We ran PBE on monoclinic Al1 B3 In2 N6 (Cm, #8) and found that its electron effective mass is 0.32 m_e.
We ran PBE+D3 on a sheet of monoclinic ordered Mg0.5Zn0.5Br2 (P2/m, #10) (2-layer stack) (remark: doubtful) and found that its electron effective mass is 0.35 m_e.
We ran PBE on a sheet of CrOCl (Pmmn) (3 layers) and found that its electron effective mass is 1.05 m_e.
We ran LDA on monoclinic Ge1 Mg2 O2 Se2 (Cm, #8) (remark: doubtful: the gap is so narrow that the bands may be inverted) and found that its electron effective mass is 0.24 m_e.
When trigonal Ga1 La1 Te3 (P3m1, #156) is calculated with PBE+D3(BJ) (remark: doubtful), the electron effective mass is 0.78 m_e.
When rhombohedral Cd1 Mg4 Te8 Zn3 (R3m, #160) is calculated with PBE+D4, the electron effective mass is 0.10 m_e.
We ran PBEsol on monoclinic ordered AlAs0.75P0.25 (Cm, #8) (remark: doubtful) and found that its electron effective mass is 0.42 m_e.
When triclinic Li8 O16 S1 Se3 (P1, #1) is calculated with PBE, the electron effective mass is 0.84 m_e.
We ran LDA on a sheet of β-PbO (Pbcm, #57) (1 layer thick) and found that its electron effective mass is 0.37 m_e.
We ran AM05 on orthorhombic As3 Ca2 Cs3 Rb2 (Imm2, #44) (remark: doubtful: the gap is so narrow that the bands may be inverted) and found that its electron effective mass is 0.18 m_e.
We ran optB86b-vdW on monoclinic ordered WSe1.5Te0.5 (P2_1/m, #11) and found that its electron effective mass is 0.55 m_e.
When orthorhombic Cd1 Mg3 S3 Se1 (Pmm2, #25) is calculated with GLLB-SC, the electron effective mass is 0.28 m_e.
When rhombohedral Cd1 S3 Sn1 (R-3, #148) is calculated with PBEsol (remark: doubtful: the gap is so narrow that the bands may be inverted), the electron effective mass is 0.06 m_e.
When MoSeTe (R3m) is calculated with PBE+D3(BJ), the electron effective mass is 0.49 m_e.
We ran r2SCAN on ZrSnGe2O8 (C222) and found that its electron effective mass is 0.39 m_e.
We ran r2SCAN on Ga6Sb4AsP (Cm) and found that its electron effective mass is 0.04 m_e.
When In4SnGeSi2O14 (Cm) is calculated with LDA, the electron effective mass is 0.29 m_e.
When GaAlP2 (P3m1) is calculated with PBE (remark: doubtful), the electron effective mass is 0.29 m_e.
We ran r2SCAN on rhombohedral Al3 As1 In1 Sb3 (R3m, #160) and found that its electron effective mass is 0.16 m_e.
When orthorhombic Hf1 S2 (Pca2_1, #29) is calculated with PBEsol, the electron effective mass is 0.81 m_e.
We ran PBEsol on SnC2SiO8 (Imm2) and found that its electron effective mass is 0.41 m_e.
We ran PBEsol on triclinic Al2 As4 Ga3 In1 P2 (P1, #1) and found that its electron effective mass is 0.08 m_e.
We ran LDA on Hf2ZrSnO8 (I-42m) and found that its electron effective mass is 0.90 m_e.
When rhombohedral C8 Ge1 Si4 Sn3 (R3m, #160) is calculated with PBEsol+D3, the electron effective mass is 0.31 m_e.
We ran PBE on a sheet of monoclinic ordered W0.5Mo0.5O3 (Pm, #6) (2-layer stack) and found that its electron effective mass is 0.55 m_e.
We ran PBE on monoclinic Ge2 S1 Sn1 Te2 (Cm, #8) and found that its electron effective mass is 0.23 m_e.
We ran GLLB-SC on monoclinic ordered W0.5Mo0.5Te2 (Cm, #8) (remark: doubtful) and found that its electron effective mass is 0.46 m_e.
We ran PBEsol on low cristobalite (SiO2) and found that its electron effective mass is 0.54 m_e. In the lab, SiO2 (amorphous) shows an electron mass of 0.5 m_e (film, tunnelling effective mass, thermally grown thin oxide, Fowler-Nordheim tunnelling).
We ran LAK on orthorhombic Mg4 S1 Se1 Te2 (Pmm2, #25) and found that its electron effective mass is 0.29 m_e.
We ran PBE on triclinic Ag1 C2 Li3 O6 (P1, #1) and found that its electron effective mass is 1.17 m_e.
When monoclinic Bi2 Br1 Cd2 Cl1 O4 (Pm, #6) is calculated with r²SCAN+D3(BJ)-ATM, the electron effective mass is 0.58 m_e.
When triclinic Ge1 Mg4 N8 Si1 Sn2 (P1, #1) is calculated with PBEsol, the electron effective mass is 0.23 m_e.